1. Mg₆STe₅ [P3m1]: DFT (LDA) enthalpy of formation -0.92 eV per atom
2. intermetallic Pd₃Al [Pm3̄m]: BLYP (remark: doubtful: it includes the strain energy of another functional's geometry) enthalpy of formation -0.56 eV per atom
3. Al3B3As4Sb2 [P3m1]: DFT (PBEsol) enthalpy of formation 0.14 eV per atom
4. lanthanum yttrium indium sulfide (La₂YIn₃S₆) [C2/m]: hybrid DFT (HSE06) (remark: doubtful: it includes the strain energy of another functional's geometry) enthalpy of formation -1.55 eV per atom
5. KAgCl3 [R-3c], started as R3c: DFT (PBEsol) enthalpy of formation -1.09 eV per atom
6. lutetium boride (LuB₁₂) [Fm3̄m]: SevenNet-0 (machine-learned potential) enthalpy of formation -0.28 eV per atom
7. Sn₃SeTe₂ [P3̄m1], P3m1 order with 17% unlike pairs: PET-OMat-S (machine-learned potential) enthalpy of formation -0.34 eV per atom
8. ScNi4Zn [F-43m]: DFT (PBEsol) enthalpy of formation -0.42 eV per atom
9. NbTa4PtAl2 [Pm]: r2SCAN+SOC enthalpy of formation -0.37 eV per atom
10. Rh6AgCu [C2/m]: DFT (PBEsol) enthalpy of formation 0.15 eV per atom
11. intermetallic Hf₂Sn [I4/mmm]: r2SCAN+SOC enthalpy of formation -0.34 eV per atom
12. ZrTaTi₂V₂Ru₂ [P4̄m2]: PET-OMat-S (machine-learned potential) enthalpy of formation -0.26 eV per atom